Computed values

freestanding HfO₂ membrane with (010) faces and 6 cation layers, derived from the polar oIII polymorph (Pca2_1), polar axis c, at +3% biaxial strain, bare | LDA on r2SCAN+rVV10 geometries (remark: not checked against measurements; it may have no barrier to the lower form; only metastable) | γ_surf (mean of both faces, relative to the equally strained crystal) 1.95 J m⁻² | excess energy over the strain-free bulk monoclinic polymorph (P21/c) 724.9 meV per cation | magnitude of the vacuum-level offset between the two faces 0.00 eV
RhSi (space group Pnma), (101) surface, outer planes as cut: Si/Rh2/Rh2/Si at depths of 0.0/0.2/1.9/2.2 Å, axes: 5.6 × 3.1 × 6.4 Å | optB88-vdW//rev-vdW-DF2 (remark: not checked against measurements) | γ_surf (at mid-range chemical potentials) 2.61 J m⁻²
freestanding (111)-oriented monoclinic Hf₀.₅Zr₀.₅O₂ (P21/c) thin film with a thickness of 5 cation layers, Hf and Zr in alternate planes, with 2 H2O taken up on each face per 49 Å² cell | LDA on r2SCAN+rVV10 geometries (remark: the same calculation in r2SCAN+rVV10 missed its lab check) | γ_surf (mean of both faces, relative to the crystal and free H2O at 0 K) 0.24 J m⁻² | ΔE per adsorbed H₂O with respect to the clean film (negative when adsorption is favored) -2.040 eV
vacuum-separated ZrO₂ (001) slab containing 6 cation planes and constructed from the tetragonal structure (space group P42/nmc), indexed on a 3.6 × 3.6 × 5.2 Å cell, 1×2 cell, bare | r2SCAN+rVV10 (remark: not checked against measurements) | γ_surf (mean of both faces) 1.65 J m⁻² | energy with respect to the bulk monoclinic (P21/c) phase 503.9 meV per cation | parent bulk phase energy with the monoclinic (P21/c) bulk set to zero 60.9 meV per cation | magnitude of the vacuum-level offset between the two faces 0.00 eV
hafnium silicide (HfSi) (space group Pnma, orthorhombic), (201) face, outer planes as cut: Hf/HfSi/Si/Si at depths of 0.0/0.6/1.2/1.5 Å, axes: 6.9 × 3.8 × 5.2 Å | optB88-vdW//rev-vdW-DF2 (remark: not checked against measurements) | γ_surf 2.37 J m⁻²
free-standing rock-salt (Fm-3m) ZnO(100) slab with 6 cation layers, bare | PBEsol on r2SCAN+rVV10 geometries (remark: not checked against measurements) | γ_surf (mean of both faces) 0.74 J m⁻² | excess energy over wurtzite bulk (P63mc) 365.7 meV per cation | energy of the crystal that it was cut from relative to the bulk wurtzite (P63mc) phase 226.5 meV per cation | magnitude of the vacuum-level offset between the two faces 0.01 eV
nickel silicide (NiSi₂), (223) face, fluorite structure, unreconstructed, terrace ending in a whole Si-Ni-Si layer, vicinal to (111), lowest-energy edge termination in PBEsol at midway chemical potentials, whose least coordinated atom is Si with 5 neighbours, stoichiometric | r2SCAN+rVV10 on rescaled PBEsol geometries (remark: not checked against measurements) | γ_surf 1.52 J m⁻²
Rh (301) surface (space group Fm3̄m, cubic), unreconstructed, vicinal to (100) | r2SCAN+rVV10 on rescaled PBEsol geometries (remark: not checked against measurements) | γ_surf 3.18 J m⁻²
substrate-free cubic CeO₂ film (Fm-3m fluorite phase, (110) orientation, 8 cation layers), bare | LDA on r2SCAN+rVV10 geometries (remark: not checked against measurements) | γ_surf (mean of both faces) 1.34 J m⁻² | energy relative to the bulk cubic (fluorite, Fm-3m) phase 435.8 meV per cation | magnitude of the vacuum-level offset between the two faces 0.00 eV
β-Ga₂O₃ film (C2/m phase, (001) orientation, free-standing, 6 cation layers), indexed on a 12.2 × 3.0 × 5.8 Å cell, 2×1 cell, with 4 H2O taken up on each face per 37 Å² cell | r2SCAN on r2SCAN+rVV10 geometries (remark: the same calculation in r2SCAN+rVV10 missed its lab check) | γ_surf (mean of both faces, relative to the crystal and free H2O at 0 K) -0.83 J m⁻² | ΔE per adsorbed H₂O with respect to the clean film (negative when adsorption is favored) -1.418 eV
a free-standing (11-20) film of 10 cation layers cut from wurtzite (P63mc) AlN, with 1 NH3 taken up on each face per 27 Å² cell | r2SCAN on r2SCAN+rVV10 geometries (remark: not checked against measurements) | γ_surf (mean of both faces, relative to the crystal and free NH3 at 0 K) 1.36 J m⁻² | E_rel (refs. bulk P63mc WZ and free NH₃, 0 K) 226.4 meV per cation | ΔE per adsorbed NH₃ with respect to the clean film (negative when adsorption is favored) -1.972 eV
vanadium silicide (VSi₂) (space group P6₂22, hexagonal), (112̄1) face, outer planes as cut: VSi2/Si/VSi/VSi2 at depths of 0.0/1.4/1.5/1.8 Å | optB88-vdW//rev-vdW-DF2 (remark: not checked against measurements) | γ_surf 2.52 J m⁻²
unsupported ultrathin film of rutile-phase GeO₂ (P42/mnm) consisting of 4 cation planes parallel to (110), bare | r2SCAN on r2SCAN+rVV10 geometries (remark: not checked against measurements) | γ_surf (mean of both faces) 1.16 J m⁻² | formation energy from the bulk rutile polymorph (P42/mnm) 323.3 meV per cation | magnitude of the vacuum-level offset between the two faces 0.00 eV
a free-standing (101) film of 4 cation layers cut from anatase (I41/amd) TiO2, 2×1 cell, with 2 H2O taken up on each face per 39 Å² cell | r2SCAN+rVV10 (remark: this method missed its lab check) | γ_surf (mean of both faces, relative to the crystal and free H2O at 0 K) 0.01 J m⁻² | ΔE per adsorbed H₂O with respect to the clean film (negative when adsorption is favored) -1.001 eV
free-standing θ-Al₂O₃(001) slab (C2/m) with 6 cation layers, indexed on a 11.8 × 2.9 × 5.6 Å cell, 2×1 cell, with 1 × (O replaced by 2 F) on each face per 34 Å² cell | one-shot HSE06 on r2SCAN+rVV10 orbitals and geometries (remark: not checked against measurements) | γ_surf (mean of both faces, relative to the crystal and free HF and H2O at 0 K) 0.80 J m⁻² | energy relative to the bulk α (corundum, R-3c) phase and free HF and H2O at 0 K 188.0 meV per cation | energy of the crystal that it was cut from relative to the bulk α (corundum, R-3c) phase 45.1 meV per cation | ΔE per O → 2 F exchange vs. the bare slab (HF in, H₂O out, negative if favorable) -3.302 eV | change in ionization potential relative to the bare film (from the bulk VBM, averaged over both surfaces) 0.43 eV
a free-standing (100) film of 10 cation layers cut from rutile (P42/mnm) SnO2, bare | LDA on r2SCAN+rVV10 geometries (remark: not checked against measurements) | γ_surf (mean of both faces) 1.54 J m⁻² | formation energy from the bulk rutile polymorph (P42/mnm) 291.4 meV per cation | magnitude of the vacuum-level offset between the two faces 0.01 eV